Computed values

When a neutral phosphorus monovacancy (site 3 of 4) in In<sub>5</sub>NP<sub>4</sub> (Cm) (simulation box of 30 atoms) is calculated with M08-SO, the calculated widest DOS gap near the Fermi level E<sub>F</sub> is 0.256 eV and the calculated E<sub>LUMO</sub> − E<sub>HOMO</sub> is 0.000 eV.
We ran r2SCAN+rVV10 on lead at the germanium position in GeS (P2<sub>1</sub>/m) (x_Pb = 4.17%) and found that its a is 4.340 Å, its lattice parameter b is 3.664 Å, its cell length c is 5.650 Å, its mean dopant-site bond length (CN = 3) is 2.799 Å and its ΔV/V (per-atom volumes) is 1.433 %.
When Fe substituting for S (site 1 of 3) in ZrS3 (P21/m) (8.33% Fe) is calculated with DFT-LDA, the total spin magnetic moment of the cell is 2 μ_B and the maximum local spin moment is 2.206 μ_B.
When the (010) surface of CaY5Se6 (C2/m) (6.0 Å film) is calculated with r²SCAN, the density of states within about 0.2 eV of the Fermi energy is 0.699 states/eV per atom.
We ran r²SCAN on a neutral V-on-Ta antisite in TaNb4VN6 (R3) (48-atom cell) and found that its density of states within about 0.4 eV of the Fermi energy is 0.225 states/eV per atom.
When a neutral Sc vacancy (next to 4 Pt and 4 Ru) in Sc3Ru2Pt (P-3m1) (36-atom cell, from the pure elements) is calculated with GGA-PBEsol, the energy of formation is 4.5 eV.
When manganese at the palladium position in B20 PdAl (1/32 substitution) is calculated with TM, the density of states within about 0.4 eV of the Fermi energy is 0.248 states/eV per atom, the spin polarisation in the vicinity of the Fermi level is -11.81 %, the total spin magnetic moment of the cell is 3.957 μ_B and the maximum local spin moment is 3.537 μ_B.
We ran DD-r2SCANH on ordered Na<sub>0.8</sub>Li<sub>0.2</sub>I (Immm) and found that its calculated widest DOS gap near the Fermi level E<sub>F</sub> is 6.174 eV and its calculated E<sub>LUMO</sub> − E<sub>HOMO</sub> is 6.174 eV.
We ran r2SCAN+rVV10 on the (11-20) face of Sc<sub>4</sub>PtNi<sub>3</sub> (R-3m) (6.7 Å thick) (remark: doubtful: it includes the strain energy of another functional's geometry) and found that its specific surface energy is 1.6 J m-2.
When Sn3Si3N8 (Cc) is calculated with DFT-LDA, the heat of formation is -0.7 eV/atom.
When the (11-20) face of In<sub>5</sub>NP<sub>2</sub>Sb<sub>2</sub> (R3m) (8.4 Å thick) is calculated with HSE, the electron affinity is 4.3 eV.
When niobium at the tantalum position in Ta<sub>3</sub>W<sub>2</sub>Mo<sub>3</sub> (R-3m) (1/12 substitution) is calculated with HSE, the ΔE<sub>sub</sub> is 0.1 eV.
We ran HSE on zinc at the gallium position in ordered In<sub>0.5</sub>Ga<sub>0.25</sub>Al<sub>0.25</sub>Sb (P-4m2) (1/4 substitution) and found that its calculated widest DOS gap near the Fermi level E<sub>F</sub> is 0.549 eV and its calculated E<sub>LUMO</sub> − E<sub>HOMO</sub> is 0.000 eV.
When the (11-20) surface of PtNiAgAl3 (P3m1) (4.3 Å film) is calculated with EV93, the WF is 4.1 eV.
When the (100) face of SnTe<sub>5</sub> (P2/m) (5.5 Å thick) is calculated with optPBE-vdW (remark: doubtful: it includes the strain energy of another functional's geometry), the specific surface energy is 0.3 J m-2.
We ran r²SCAN on the (010) face of Sc<sub>3</sub>Hf<sub>2</sub>NbN<sub>6</sub> (C2/m) (14.1 Å thick) and found that its specific surface energy is 3.1 J m-2.